amorphous HfO<sub>2</sub> surface with F at an areal density of 6.7 atoms/nm², C atom (bonded to 3 H and N; one of 2 alike) of intact adsorbed HNMe2, surface coverage 0.84 nm⁻² by HSE06 ΔSCF on r2SCAN+rVV10 geometries (remark: its lab check passed, but had no case like this; one small patch, and a learned potential made the glass; the surface is metastable, as it has a lower form; a bond of the surface opens) → C 1s core-level binding energy (CLBE, from the surface's pre-adsorption vacuum level, aligned to one measured peak) 291.57 eV
(101) face of alpha-cristobalite SiO<sub>2</sub> carrying 4.9 hydroxyls per square nanometre as single silanols, C atom (in a molecule with no bond to the surface; bonded to 3 H and Hf; one of 2 alike) of intact adsorbed HfCp2Me2, surface coverage 0.61 nm⁻² by HSE06 ΔSCF on r2SCAN+rVV10 geometries (remark: its lab check passed, but had no case like this) → C 1s core-level binding energy (CLBE, from the surface's pre-adsorption vacuum level, aligned to one measured peak) 288.18 eV